DFT results

At the mBEEF level, RbAlO₂ [I4̄2d, #122] shows a calculated energy band gap of 4.99 eV. At the r2SCAN+D3(BJ) level, Li₃PTe₄ [I4̄2m, #121] shows a calculated energy band gap of 1.03 eV.